DFT results

Calculations on EuB6 [Pm-3m] with vdW-DF-cx yield a site-resolved spin magnetic moment of Eu of 6.66 Bohr magnetons.
With vdW-DF-cx, we obtain for the europium gallium selenide EuGa2Se4 [Fddd, #70] a site-resolved spin magnetic moment of Eu of 6.80 Bohr magnetons.
With vdW-DF-cx, we obtain for europium(II) fluoride [Fm-3m, #225] a site-resolved spin magnetic moment of Eu of 6.71 Bohr magnetons.
With HSE06+D3, we obtain for EuZnGeS4 [Fddd, #70] a site-resolved spin magnetic moment of Eu of 6.91 Bohr magnetons.
Calculations on KEuSiS4 [P21] with PBE0 yield a site-resolved spin magnetic moment of Eu of 6.13 Bohr magnetons.
With HSE, we obtain for the barium europium zinc oxide BaEu2ZnO5 [Pnma, #62] a site-resolved spin magnetic moment of Eu of 5.90 Bohr magnetons.
With GGA-PBEsol, we obtain for EuCd2P2 [P-3m1] a site-resolved spin magnetic moment of Eu of 6.71 Bohr magnetons.
With HSE, we obtain for Eu2O2(SO4) [C2/c] a site-resolved spin magnetic moment of Eu of 5.89 Bohr magnetons and a site-resolved spin magnetic moment of O of 0.05 Bohr magnetons.
With vdW-DF2, we obtain for orthorhombic europium(III) fluoride a site-resolved spin magnetic moment of Eu of 5.93 Bohr magnetons.
Calculations on europium(III) tungstate [C2/c, #15] with RPBE yield a site-resolved spin magnetic moment of Eu of 6.09 Bohr magnetons.
Experiment gives EuO (Fm-3m) an ordered moment of 6.9 μB (rock salt, for Eu). Calculations on europium monoxide [Fm-3m, #225] with vdW-DF-cx yield a site-resolved spin magnetic moment of Eu of 6.53 Bohr magnetons.
Calculations on Li2EuGeS4 [I-42m, #121] with revPBE+D3 yield a site-resolved spin magnetic moment of Eu of 6.78 Bohr magnetons.
With GGA-PBEsol, we obtain for KEuPSe4 [P21/m] a site-resolved spin magnetic moment of Eu of 6.73 Bohr magnetons.
Calculations on EuCdGeS4 [Ama2, #40] with GGA-PBE yield a site-resolved spin magnetic moment of Eu of 6.76 Bohr magnetons.
With HSE, we obtain for double perovskite Ba2EuSbO6 a site-resolved spin magnetic moment of Eu of 5.87 Bohr magnetons.
Calculations on europium(II,III) sulfide [I-43d, #220] with rVV10 yield a site-resolved spin magnetic moment of Eu of 6.42 Bohr magnetons.
With RPBE, we obtain for the europium palladium silicide EuPd2Si2 [I4/mmm, #139] a site-resolved spin magnetic moment of Eu of 6.66 Bohr magnetons.
As measured, EuTe (Fm-3m) has an ordered moment of 6.94 μB (NaCl type, for Eu, extrapolated to 0 K). With GGA-PBE, we obtain for rock-salt europium telluride a site-resolved spin magnetic moment of Eu of 6.85 Bohr magnetons.
Experimentally, Eu (phase not stated) has an ordered moment of 5.9 μB (for Eu, 4.2 K, neutron diffraction). Calculations on europium [Im-3m, #229] with LDA yield a site-resolved spin magnetic moment of Eu of 6.96 Bohr magnetons.
Calculations on K2EuSiSe5 [P21/c, #14] with r²SCAN yield a site-resolved spin magnetic moment of Eu of 6.83 Bohr magnetons.
Calculations on Eu2ZnGe2OS6 [P-421m, #113] with GGA-PBEsol yield a site-resolved spin magnetic moment of Eu of 6.65 Bohr magnetons.
Calculations on EuCdGeSe4 [Ama2, #40] with GGA-PBEsol yield a site-resolved spin magnetic moment of Eu of 6.75 Bohr magnetons.
Calculations on skutterudite EuOs4Sb12 with RPBE yield a site-resolved spin magnetic moment of Eu of 6.82 Bohr magnetons and a site-resolved spin magnetic moment of Os of 0.09 Bohr magnetons.
With r2SCAN+rVV10, we obtain for europium diselenide [I4/mcm, #140] a site-resolved spin magnetic moment of Eu of 6.79 Bohr magnetons.
Calculations on Eu3Sb4S9 [Pnma] with r²SCAN yield a site-resolved spin magnetic moment of Eu of 6.81 Bohr magnetons.
Calculations on KEuGeS4 [P21] with LAK yield a site-resolved spin magnetic moment of Eu of 6.39 Bohr magnetons.
With r²SCAN, we obtain for LiEuPSe4 [Ama2, #40] a site-resolved spin magnetic moment of Eu of 6.82 Bohr magnetons.
Calculations on EuVO4 [I41/amd] with PBE+U yield a site-resolved spin magnetic moment of Eu of 6.01 Bohr magnetons.
Calculations on the europium indium arsenide EuIn2As2 [P63/mmc, #194] with PBE+D3 yield a site-resolved spin magnetic moment of Eu of 6.79 Bohr magnetons.
With r²SCAN, we obtain for the europium gold antimonide EuAuSb [P63/mmc, #194] a site-resolved spin magnetic moment of Eu of 6.91 Bohr magnetons.
With optB86b-vdW, we obtain for K2EuGeSe5 [P21/c, #14] a site-resolved spin magnetic moment of Eu of 6.72 Bohr magnetons.
Calculations on europium iron garnet (Eu3Fe5O12) with revPBE+D3 yield a site-resolved spin magnetic moment of Eu of 6.13 Bohr magnetons and a site-resolved spin magnetic moment of Fe of 3.27 Bohr magnetons.